Compound  Symmetry  Case  Theory  Remark  Result
VCoPt₂  P4/mmm  iron-for-cobalt substitution, 1 in 8  DFT (LDA)  doubtful  density of states N(E) averaged over approximately E_F ± 0.4 eV 1.080 states/eV per atom; DOS spin polarization near E_F -45.94 %; total magnetic moment per cell 0.285 μ_B; largest on-site spin moment 1.827 μ_B
MgCu5  F-43m  -  revTPSS  -  density of states N(E) averaged over approximately E_F ± 0.4 eV 0.334 states/eV per atom
Zr₃SSe₃Te₂  P3m1  antimony-for-tellurium substitution (site 1 of 2), 1 in 8  HSE06+D3(BJ)  -  density of states N(E) averaged over approximately E_F ± 0.4 eV 0.164 states/eV per atom
BaOsBiO₆  P312  neutral interstitial copper, 27-atom cell  DFT-HSE06  -  density of states N(E) averaged over approximately E_F ± 0.4 eV 0.008 states/eV per atom; total magnetic moment per cell 4 μ_B; largest on-site spin moment 0.868 μ_B
NbW₃Se₅Te₃  Cm  -  rev-vdW-DF2  -  density of states N(E) averaged over approximately E_F ± 0.4 eV 0.443 states/eV per atom
MgLa₂Zn  Fm3̄m  neutral zinc-on-magnesium antisite defect, 32-atom cell  DFT-PBEsol  -  density of states N(E) averaged over approximately E_F ± 0.4 eV 0.943 states/eV per atom
Hf₃TaRu₂  P4/mmm  tungsten-for-hafnium substitution (13-fold site), 1 in 12  vdW-DF-cx  -  density of states N(E) averaged over approximately E_F ± 0.4 eV 0.626 states/eV per atom
Hf₄ZnGa  P4/mcc  -  DFT-HSE06  -  density of states N(E) averaged over approximately E_F ± 0.4 eV 0.693 states/eV per atom
Pt₂Sn₃  R3̄c  bismuth-for-tin substitution, 1 in 18  r²SCAN+SOC  -  density of states N(E) averaged over approximately E_F ± 0.4 eV 0.373 states/eV per atom
ScHf₄N₅  C2/m  phosphorus-for-nitrogen substitution (site 1 of 3), 1 in 15  DFT-PBEsol  -  density of states N(E) averaged over approximately E_F ± 0.4 eV 0.278 states/eV per atom
LaAu₄  I4/mmm  -  DFT-r2SCAN  -  density of states N(E) averaged over approximately E_F ± 0.4 eV 0.341 states/eV per atom; Voigt–Reuss–Hill shear modulus 16.04 GPa; aggregate Young's modulus Y (VRH) 45.78 GPa; C11 146.2 GPa; C12 98.71 GPa; C13 79.79 GPa
BaAu12  C2/m  In substituting for Au (site 2 of 3), 1 in 24  TM  -  density of states N(E) averaged over approximately E_F ± 0.4 eV 0.278 states/eV per atom
Ni₂GaS₃  Cc  neutral sulfur-on-nickel antisite defect (site 1 of 2), 36-atom cell  HSE12s  -  density of states N(E) averaged over approximately E_F ± 0.4 eV 0.226 states/eV per atom
ZrInSeS  R3m  tungsten-for-zirconium substitution, 1 in 7  DFT (LDA)  doubtful: the cells may differ in a second way, such as a distortion that only some of them made, so their differences needn't come from the stated change  density of states N(E) averaged over approximately E_F ± 0.4 eV 0.404 states/eV per atom
TaSi₂  P3₂12  copper-for-silicon substitution, 1 in 18  r²SCAN+D3(BJ)  -  density of states N(E) averaged over approximately E_F ± 0.4 eV 0.252 states/eV per atom
Ba₃ScBi₂O₉  P3̄m1  antimony-for-bismuth substitution, 1 in 4  MS0  -  density of states N(E) averaged over approximately E_F ± 0.4 eV 0.111 states/eV per atom
In₄HgTe₃  P2/c  bismuth-for-tellurium substitution (site 2 of 3), 1 in 12  vdW-DF2  -  density of states N(E) averaged over approximately E_F ± 0.4 eV 0.387 states/eV per atom
RhNi5In3Sn3  Pmm2  Ga substituting for Sn (next to 3 In, 4 Ni and 2 Rh), 1 in 6  DFT-PBEsol  -  density of states N(E) averaged over approximately E_F ± 0.4 eV 0.483 states/eV per atom
SrLa2Ag  P4mm  neutral La-on-Sr antisite, 32-atom cell  r²SCAN+SOC  -  density of states N(E) averaged over approximately E_F ± 0.4 eV 1.166 states/eV per atom
Ti₃Ta₂NbRu₆  I4/mmm  -  rev-vdW-DF2  -  density of states N(E) averaged over approximately E_F ± 0.4 eV 1.127 states/eV per atom
Ba₃Cu₆Si₂Ge  C2/m  -  HISS  -  density of states N(E) averaged over approximately E_F ± 0.4 eV 0.286 states/eV per atom; ΔH_mix relative to BaCu₂Si (R3̄m) and BaCu₂Ge (R3̄m) 0.790 meV/atom
TaPt₂SSe₅  P3m1  arsenic-for-sulfur substitution, 1 in 4  rev-vdW-DF2  -  density of states N(E) averaged over approximately E_F ± 0.4 eV 0.297 states/eV per atom
VRuMo₂O₁₀  P4  -  DFT-PBEsol  -  density of states N(E) averaged over approximately E_F ± 0.4 eV 0.229 states/eV per atom; DOS spin polarization near E_F 43.84 %; largest on-site spin moment 0.436 μ_B
Ba₂Pt₄InSn  P3̄m1  neutral platinum vacancy defect (next to 3 In and 3 Pt), 32-atom cell  DFT-r2SCAN  -  density of states N(E) averaged over approximately E_F ± 0.4 eV 0.436 states/eV per atom